Computed values

Calculations on GaMgPd4Y6 (I4/mmm, tetragonal) with HISS yield a bulk modulus K of 72 GPa.
Calculations on ordered Mg0.2Hg0.8Te (R3m, rhombohedral) with SevenNet-l3i5 (machine-learned potential) yield a bulk modulus K of 33 GPa.